Simulation summary

PtNi$_2$Co$_8$ (space group C2/m); r2SCAN+rVV10; net spin moment: 1.52 μB/atom
Zn$_2$NiRh (space group Fm$\bar{3}$m), neutral $\mathrm{Vac_{Zn}}$ defect, calculated in a cell of 32 atoms; OFR2; density of states N(E) averaged over approximately E$_F$ ± 0.4 eV: 0.583 states/eV per atom
Hf4S (space group P2/c), (001) surface, 8.6 Å film; r²SCAN; avg. NN distance r$_{NN}$: 2.510 angstrom; film thickness (nucleus to nucleus): 6.948 angstrom; shortest interatomic distance: 2.464 angstrom
Nb$_3$Ta$_2$C$_2$N$_3$ (space group P3m1), $\mathrm{Se_{C}}$ defect (next to 6 Ta), 1/8 substitution; r2SCAN+SOC; energy of substitution: 1.65 eV
Au$_4$SrSb (space group F$\bar{4}$3m), neutral $\mathrm{Au_{Sb}}$ defect, calculated in a cell of 24 atoms; r²SCAN; density of states N(E) averaged over approximately E$_F$ ± 0.4 eV: 0.269 states/eV per atom
SnGaMgN3 (space group No. 9), neutral antisite magnesium on the tin sublattice (Mg_Sn), 36-atom cell; r2SCAN+rVV10 (remark: doubtful: the moment doesn't fit the electron count, so bands are partly filled on this k-mesh); total spin magnetic moment of the cell: 1.888 Bohr magnetons; largest on-site spin moment: 0.581 Bohr magnetons
TaMo3ReS10, In substituting for Mo (site 3 of 3) in a sheet, 1 in 6; HSE (remark: doubtful: a hybrid seldom loses a moment, so this one has probably kept a false state from its start); calculated max. energy gap near E$_F$: 0.366 eV; calculated highest occupied to lowest unoccupied eigenvalue gap: 0.000 eV; total spin magnetic moment of the cell: 0.000 Bohr magnetons; largest on-site spin moment: 0.379 Bohr magnetons
KAg2SbSe4 (space group I-42m), (100) surface, 17.5 Å film; GGA-PBEsol (remark: doubtful: the cells may differ in a second way, such as a distortion that only some of them made, so their differences needn't come from the stated change); surface energy: 0.15 J/m^2
(010)-oriented SnCuAgTe$_3$ surface (space group P2$_1$/m), 8.6 Å thick film; GGA-PBEsol (remark: doubtful); density of states N(E) averaged over approximately E$_F$ ± 0.2 eV: 0.412 states/eV per atom
MoTi$_2$Ge$_2$Si$_4$, (001) surface slab, ~13 Å thick, indexed on the ordered crystal's axes, outermost Si replaced by Ni; GGA-PBEsol; WF: 4.39 eV
Hg2ZnTe3 (space group I-4m2), (100) surface, 9.0 Å film; r²SCAN; calculated band-gap energy: 1.12 eV
beta-InSe, $\mathrm{Te_{Se}}$ defect, 1/16 substitution; rVV10; calculated highest occupied to lowest unoccupied eigenvalue gap: 0.000 eV
(100)-oriented double perovskite OsCoSr$_2$O$_6$ surface (space group I4/m), 11.0 Å thick film; SOGGA (remark: doubtful); net spin moment: 0.05 μB/atom
Sr$_2$Ba$_4$N$_3$H$_3$ (space group C2/m); GGA-PBEsol; bulk modulus: 37 GPa
(100)-oriented Be$_2$SrP$_2$ surface (space group I4/mmm), 9.1 Å thick film; GGA-PBEsol (remark: doubtful: the gap is so narrow that the bands may be crossed or inverted); calculated smallest direct gap: 0.126 eV
NbTaMgBa$_3$O$_9$ (space group P3m1), neutral $\mathrm{Vac_{Ba}}$ defect (site 2 of 3), calculated in a cell of 30 atoms; GGA-PBEsol; total spin magnetic moment of the cell: 1.95 Bohr magnetons; largest on-site spin moment: 0.234 Bohr magnetons
Hf2InTe4 (space group P2/m), Ti substituting for Hf (site 1 of 2), 1 in 8; HSE; density of states N(E) averaged over approximately E$_F$ ± 0.4 eV: 0.367 states/eV per atom
tungstenite (WS$_2$) (space group P6$_3$/mmc), atomically thin sheet, 1-layer slab; r2SCAN+rVV10 (remark: doubtful); hole effective mass (harmonic mean over directions): 0.394 mₑ
TaRb$_2$SBr$_5$ (space group I4mm); r²SCAN (remark: doubtful); hole effective mass (harmonic mean over directions): 1.301 mₑ
Al$_4$NAs$_3$ (space group C2), neutral $\mathrm{H_{i}}$ defect, calculated in a cell of 48 atoms; HLE17; density of states N(E) averaged over approximately E$_F$ ± 0.4 eV: 0.158 states/eV per atom
ordered CuGaSe$_{1.5}$Te$_{0.5}$ (space group C2), $\mathrm{Hg_{Ga}}$ defect, 1/8 substitution; LDA; calculated highest occupied to lowest unoccupied eigenvalue gap: 0.000 eV
TiNi2Si2 (space group I4/mmm); HSE12; density of states N(E) averaged over approximately E$_F$ ± 0.4 eV: 0.429 states/eV per atom; isotropic shear modulus μ (Hill approximation): 60.46 GPa; Young's modulus (Voigt–Reuss–Hill average): 163.8 GPa; c$_{11}$: 212.3 GPa; c$_{12}$: 166.8 GPa; c$_{13}$: 160.8 GPa
AlAu$_5$Mn (space group P4/mmm), $\mathrm{Re_{Mn}}$ defect, 1/4 substitution; GGA-PBEsol; density of states N(E) averaged over approximately E$_F$ ± 0.4 eV: 0.460 states/eV per atom; spin polarization ratio near the Fermi energy: -4.99 %; largest on-site spin moment: 4.269 Bohr magnetons
Cu$_4$CaP$_2$ (space group R$\bar{3}$m), $\mathrm{O_{P}}$ defect, 1/8 substitution; MS-PBEl (remark: doubtful: it includes the strain energy of another functional's geometry); energy of substitution: -0.91 eV